Computed values

compound	symmetry	case	method	remark	result
amorphous indium zinc oxide with an atomic In:Zn ratio of 1:5	-	Zn atom (bonded to 4 O at 1.91 to 2.14 Å), defect-free quenched configuration #1	LAK on r2SCAN geometries	such values missed their lab check; a learned potential made the glass	nuclear quadrupole coupling constant C_Q of ⁶⁷Zn 24.4 MHz
wurtzite Al0.67Sc0.33N with charge-compensating vacancies on 2.08% of cation sites and 2.08% of N sites	-	relaxed lattice parameters and positions (zero stress), one Al31Sc16N47 SQS, no configurational averaging	r²SCAN	the same calculation in HSE06 missed its lab check	calculated band gap (counting any defect levels) 1.70 eV
adsorbed CH3CH2OH on a ruthenium (0001) surface already covered with 1.3 ethylbenzene molecules per square nanometer	-	1.59 nm² cell, PhEt: ethylbenzene	rev-vdW-DF2	this method missed its lab check on clean surfaces; the clean surface's cell may differ in width	adsorption energy penalty vs. the clean surface (positive = weaker binding) 0.13 eV
In-Ga-Zn oxide (amorphous, 3:1:2 metal atomic ratio)	-	O atom (bonded to 1 In, 1 Ga and 2 Zn; 3.41 Å from the defect) at an O vacancy holding one H (charge +1; as H on metal; the missing O was bonded to 3 In and 1 Ga; nearest metals In at 2.0 Å, In at 2.2 Å, In at 2.3 Å, Ga at 2.8 Å and Zn at 3.2 Å)	r²SCAN	not checked against measurements; a learned potential made the glass; without the cell's charged background, about 0.2 eV higher per unit of positive charge; with the core hole its sign may differ	O 1s binding energy shift without final-state effects, relative to the O average in the defect-free film 0.62 eV; ΔEB(O 1s, initial state) with respect to the same site in the defect-free cell 0.04 eV
gaseous YHEt2	-	name: diethylhydridoyttrium	binary-encounter-Bethe (BEB) theory on Hartree-Fock orbitals with an ωB97M-V threshold	not checked against measurements; Hartree-Fock's electronic state may differ from DFT's	electron-impact TICS at 70 eV 17.1 Å²; electron-impact TICS at 100 eV 16.3 Å²; electron-impact TICS at 200 eV 12.6 Å²; electron-impact TICS at 500 eV 7.26 Å²; electron-impact TICS at 1000 eV 4.37 Å²
GaN (wurtzite), In content 25% of cation sites	-	relaxed lattice parameters and positions (zero stress), one Ga36In12N48 SQS, no configurational averaging	r2SCAN+rVV10	not checked against measurements	static dielectric tensor component ε11 = ε22 at constant strain (3 ∥ c) 10.39; static relative permittivity εr along c at constant strain 11.53
Pd single atom on suspended monolayer h-BN containing a four-atom vacancy cluster (N + 3 nearest neighbours)	-	-	r2SCAN+rVV10	this method missed its lab check	depth of the deepest binding site below the free-atom energy (positive if bound) 6.30 eV; formation energy at the most stable site, referenced to bulk Pd -1.86 eV; energy at the global minimum site vs. adatom on the pristine sheet -5.01 eV
ZrO2 in the tetragonal P42/nmc phase with 9.38% silicon substitution on the cation sublattice	-	relaxed lattice parameters and positions (zero stress), one Zr29Si3O64 SQS, no configurational averaging	r2SCAN+rVV10	not checked against measurements; the tetragonal cell is distorted, and is tetragonal only on average; the cell is held, and may deform if free	⟨ε∞⟩ 4.90
Si	Fd-3m	Ni on Si's site at the Lomer edge dislocation, Burgers vector 1/2⟨110⟩, line along ⟨110⟩, glide plane (001), core structure: 5/7 ring, one defect per 15.4 Å of line	r²SCAN	not checked against measurements; the crystal between the cell's cores is strongly sheared	(0/-1) transition level above the bulk valence band maximum for the defect at the dislocation core 0.45 eV; charge transition level ε(+1/0) in the bulk, relative to the VBM 0.09 eV; charge transition level ε(0/-1) in the bulk, relative to the VBM 0.42 eV
anatase TiO2 with 2 Bi for Ti and 1 O vacancy in 16 formula units	-	lowest arrangement found, stress-free, space group P-1, the ideal anatase cell's axes a ≤ b	r2SCAN+rVV10	not checked against measurements; the anatase cell is partly reconstructed	a 3.747 angstrom; b-axis length 3.833 angstrom; length of lattice vector c 9.975 angstrom; V/f.u. 35.79 Å3; largest absolute difference between a cell angle and 90° 2.6 deg
bare C54-TiSi2(001)	-	surface Ti atom (bonded to 8 Si, and to F of the adsorbate; level with the adsorbate-free surface's top heavy atom; one of 3 alike) beside intact adsorbed hexafluorobutadiene, coverage 0.64 per nm²	PBEsol ΔSCF on r2SCAN+rVV10 geometries	its lab check passed, but had no case like this; the thin slab distorts; the surface is metastable, as it has a lower form; its calibration, in a metal, may not carry over; at best metastable, as a reacted form is lower	BE(Ti 2p3/2) relative to the Fermi edge with single-line experimental calibration 453.87 eV
single Pb atom on freestanding 1H-WSe2 monolayer with an Se divacancy formed by removing the top and bottom Se atoms of one column	-	-	r2SCAN+rVV10	this method missed its lab check	depth of the deepest binding site below the free-atom energy (positive if bound) 2.70 eV; energy at the penetration transition state, referenced to the free atom 0.87 eV; formation energy at the most stable site, referenced to bulk Pb 0.40 eV; transition-state energy of through-layer migration, bulk lead as reference 3.97 eV; energy at the global minimum site vs. adatom on the pristine sheet -1.78 eV; transition-state energy for passing through the sheet, relative to an adatom on the pristine sheet 1.79 eV
gaseous Mo(CO)2(NO)	-	name: dicarbonyl(nitrosyl)molybdenum	ωB97M-V//ωB97X-D3(BJ)	-	energy change of the cation on relaxation from the neutral geometry -0.54 eV
pair of neutral F and Cl atoms in vacuum	-	most stable electronic state found, E = 0 for the dissociated atoms	scalar-relativistic LDA	not checked against measurements	interatomic potential at 0.35 Å 999.2 eV; interatomic potential at 0.4 Å 722.2 eV; interatomic potential at 0.45 Å 541.7 eV; interatomic potential at 0.5 Å 416.5 eV; interatomic potential at 0.6 Å 239.9 eV; interatomic potential at 0.7 Å 131.5 eV
alpha-Al2O3	R-3c	W on Al's site	DD-RSH-CAM	-	photoluminescence linewidth at 300 K for recombination of a valence-band hole with the defect in charge state 0 0.80 eV
wurtzite-structure GaN containing 4.17 at.% calcium and 4.17 at.% titanium relative to total cations	-	stress-free, Ga44Ca2Ti2N48 SQS supercell, one configuration, monodomain	PBEsol	not checked against measurements	e33 0.84 C m⁻²; e31 -0.41 C m⁻²; e15 -0.28 C m⁻²; e31,f -0.67 C m⁻²